First-principles data

At the r2SCAN+rVV10 level, Cs$_2$GeHgTe$_4$ [Fddd, #70] shows a formation energy of -0.61 eV per atom.

According to HSEsol, GaI$_7$S [Pc, #7] has a magnetic moment of 0.00 μB per atom.

At the DFT-r2SCAN level, the (10$\bar{1}$4) surface plane of silver chromium sulfide AgCrS$_2$ [R3m, #160] (remark: may be polar) shows a surface energy of 0.59 J/m².

At the r2SCAN+rVV10 level, the As$_2$BeGe(114) surface [I$\bar{4}$2d, #122] (remark: may be polar) shows a surface energy of 1.18 J/m².

At the DFT-r2SCAN level, As$_{12}$BaCs$_{11}$YZr$_5$ [P1, #1] shows an energy above competing phases of 31 meV/atom and a cohesive energy of 3.48 eV/atom.

According to Boltzmann equation in r2SCAN+rVV10, PbSn2GeTe4 [Cm] has a share of the lattice thermal conductivity that is tunnelling between modes at 300 K by the Boltzmann equation in r2SCAN of 26.12 %, a ratio of the best direction's lattice thermal conductivity to the worst's at 300 K by the Boltzmann equation in r2SCAN of 1.64, a lattice thermal conductivity in its worst direction at 300 K by the Boltzmann equation in r2SCAN of 0.63 W/(m K), a mean width of the phonons, as a share of their frequency, at 300 K by the Boltzmann equation in r2SCAN of 4.57 % and a mean lattice thermal conductivity at 300 K by the Boltzmann equation in r2SCAN of 0.85 W/(m K).

At the r2SCAN+U level, GeMnO$_4$ [Pmc2$_1$, #26] shows a calculated least direct gap of 2.35 eV.

According to DFT-r2SCAN, BaBrSi [I$\bar{4}$, #82] has a density of 3.51 g/cm³, an energy above competing phases of 105 meV/atom and a cohesive energy of 4.08 eV/atom.

According to r2SCAN+U, TiVO3 [Pna21] has a density of 4.40 g/cm³ and an energy above competing phases of 59 meV/atom.

At the DFT-r2SCAN level, Ba3Al2Ge4 [C2/m] shows a density of 4.93 g/cm³, a cohesive energy of 3.76 eV/atom and a states at Fermi level of 0.373 per eV per atom.

According to DFT-HSE06, TlNbSe3 [Pnma] has a calculated least direct gap of 0.58 eV.

At the r2SCAN+rVV10 level, SiTe [Cmc2$_1$, #36] shows a density of 4.51 g/cm³, an energy above competing phases of 58 meV/atom and a cohesive energy of 3.68 eV/atom.

According to DFT-r2SCAN, BeGeN$_2$ [P$\bar{4}$2c, #112] (temperature: 300) has a lattice thermal conductivity in its best direction at 300 K by the Boltzmann equation in r2SCAN of 77.81 W/(m K), a mean lattice thermal conductivity with one isotope of each element at 300 K by the Boltzmann equation in r2SCAN of 89.08 W/(m K), a share of the heat-carrying phonons' scattering that is by four-phonon collisions at 300 K by the Boltzmann equation in r2SCAN of 1.1 %, a free path beyond which half of the heat is carried at 300 K by the Boltzmann equation in r2SCAN of 233.7 nm, a lattice thermal conductivity along a at 300 K by the Boltzmann equation in r2SCAN of 67.98 W/(m K) and a lattice thermal conductivity along b at 300 K by the Boltzmann equation in r2SCAN of 67.98 W/(m K).

At the Boltzmann equation in r2SCAN+rVV10 level, the silver magnesium tin sulfide Ag$_2$MgSnS$_4$ [I$\bar{4}$, #82] (temperature: 300) shows a mean lattice thermal conductivity at 300 K by the Boltzmann equation in r2SCAN of 0.60 W/(m K), a lattice thermal conductivity in its worst direction at 300 K by the Boltzmann equation in r2SCAN of 0.55 W/(m K), a ratio of the best direction's lattice thermal conductivity to the worst's at 300 K by the Boltzmann equation in r2SCAN of 1.12, a mean width of the phonons, as a share of their frequency, in r2SCAN with dispersion forces at 300 K of 5.1 % and a share of the lattice thermal conductivity that is tunnelling between modes at 300 K by the Boltzmann equation in r2SCAN of 21.79 %.

At the HSE06+D3 level, SiS2-type BeBr$_2$ shows a magnetic moment of 0.00 μB per atom.

According to DFT-r2SCAN, the Ti-Ni-In compound TiNi$_2$In$_2$ [P$\bar{3}$m1, #164] has a calculated band gap of 0.00 eV.